Calculated properties

| Compound | Symmetry | Theory | Volume [Å³/atom] |
|---|---|---|---|
| tetragonal ordered IrRhZnAl0.75In0.25 | P-42m | MACE-MPA-0 (machine-learned potential) | 14.2 |